Simulation summary

The (11-20) facet of Zn₂CdS₃ (R3m, No. 160) (5.8-Å-thick slab) was studied in r²SCAN, where its E_vac − E_CBM equals 3.56 eV.
The (0 1 0) facet of ZnHgMgS₃ (Imm2, No. 44) (4.0-Å-thick slab) was studied in LDA, where its E_vac − E_CBM equals 4.10 eV.
The (0 0 1) facet of BiRhSe (P2₁3, No. 198) (9.4-Å-thick slab) was studied in MS1, where its E_vac − E_CBM equals 4.56 eV.
The (1 1 0) facet of OsSr₂H₆ (Fm-3m, No. 225) (10.7-Å-thick slab) was studied in TASK, where its E_vac − E_CBM equals 0.37 eV.
The (11-20) facet of KClF₂ (R-3m, No. 166) (6.5-Å-thick slab) was studied in LDA, where its E_vac − E_CBM equals 3.17 eV.
A (010)-oriented film of LaPTe (slab thickness of about 8 Å, indexed in the ordered cell, Te atoms nearest the surface replaced with S) was studied in SCAN+rVV10, where its E_vac − E_CBM equals 3.81 eV.
The (11-20) facet of Mg₂STe (R3m, No. 160) (8.5-Å-thick slab) was studied in r²SCAN, where its E_vac − E_CBM equals 2.95 eV.
Within TASK, a 2D sheet of 14H-PbI₂ (P3m1, No. 156) (2L) is found to have an E_vac − E_CBM of 2.85 eV.
Within HISS, the (1 1 0) facet of AgRbC₂ (P4/mmm, No. 123) (15.8-Å-thick slab) is found to have an E_vac − E_CBM of 2.10 eV.
A 2D sheet of MgI₂ (P3m1, No. 156) (layer number N = 1) was studied in rVV10, where its E_vac − E_CBM equals 3.00 eV.
The (11-20) facet of SnGe₃ (R3m, No. 160) (4.2 Å film with H-terminated surfaces) was studied in LDA, where its E_vac − E_CBM equals 3.31 eV.
Within GGA-PBEsol, the (110) surface of LuNbO4 (C2/m) (11.3 Å film) is found to have an E_vac − E_CBM of 2.99 eV.
Within TASK, the (11-20) facet of LuNaSe₂ (R-3m, No. 166) (6.0-Å-thick slab) is found to have an E_vac − E_CBM of 1.89 eV.
Within r²SCAN, a 2D sheet of Y₂GeCl₂ is found to have an E_vac − E_CBM of 4.04 eV.
Within r²SCAN, the (1 0 0) facet of CdRb₂F₂Cl₂ (I4/mmm, No. 139) (6.9-Å-thick slab) is found to have an E_vac − E_CBM of 1.93 eV.
Within HSE, the (1 0 0) facet of HgBa₂PSb (P2₁/m, No. 11) (7.6-Å-thick slab) is found to have an E_vac − E_CBM of 2.29 eV.
The (1 0 0) facet of Cd₂OSe (Cmc2₁, No. 36) (3.7-Å-thick slab) was studied in GGA-PBEsol, where its E_vac − E_CBM equals 4.10 eV.
The (11-20) facet of wurtsalt ZrZnN₂ (4.9-Å-thick slab) was studied in GGA-PBEsol, where its E_vac − E_CBM equals 2.55 eV.
Within r2SCAN+D3(BJ), a sheet of Sn2GeSe6 (C2/m) (2 layers) is found to have an E_vac − E_CBM of 5.52 eV.
Within GGA-PBEsol, the (1 0 0) facet of SnPb₄Te₅ (Immm, No. 71) (4.5-Å-thick slab) is found to have an E_vac − E_CBM of 3.64 eV.
Within PBEsol+D3, the (11-20) facet of InBP₂ (P3m1, No. 156) (9.0-Å-thick slab) is found to have an E_vac − E_CBM of 4.13 eV.
Within r²SCAN, the (100) surface of BaLaNO (Pca21) (7.4 Å film) is found to have an E_vac − E_CBM of 1.03 eV.
Within LDA, the (11-20) facet of ZnLiNaTe₂ (P3m1, No. 156) (8.8-Å-thick slab) is found to have an E_vac − E_CBM of 3.49 eV.
Within GGA-PBEsol, the (1 0 0) facet of HgCdOSe (Pca2₁, No. 29) (13.4-Å-thick slab) is found to have an E_vac − E_CBM of 5.14 eV.
Within vdW-DF2, the (1 0 0) facet of Zn₂CdPbSe₄ (I-4, No. 82) (9.2-Å-thick slab) is found to have an E_vac − E_CBM of 3.98 eV.
The (1 0 0) facet of SrTe₂ (I4/mcm, No. 140) (6.9-Å-thick slab) was studied in mBEEF, where its E_vac − E_CBM equals 3.88 eV.
Within sX-LDA, a neutral Bi-on-Br antisite in a sheet of BiSeBr (36-atom cell) (remark: doubtful) is found to have an E_vac − E_CBM of 5.21 eV.
A 2D sheet of NpSe₃ (P2₁/m, No. 11) (layer number N = 1) was studied in HSE06+D3(BJ) (remark: doubtful), where its E_vac − E_CBM equals 4.94 eV.
The (001) surface of BaAgI3 (C2/m) (20.3 Å film) was studied in GGA-PBEsol, where its E_vac − E_CBM equals 2.53 eV.
A (11-20)-oriented film of CuKCl₂ (slab thickness of about 10 Å, indexed in the ordered cell, K atoms nearest the surface replaced with Cs) was studied in r²SCAN, where its E_vac − E_CBM equals 1.54 eV.
The (10-11) facet of Rb₂Sb₂Al₂O₇ (P-3m1, No. 164) (12.7-Å-thick slab) was studied in HSEsol, where its E_vac − E_CBM equals 2.37 eV.
The (1 1 0) facet of ScBaTe₃ (C2/m, No. 12) (11.0-Å-thick slab) was studied in HSE, where its E_vac − E_CBM equals 2.62 eV.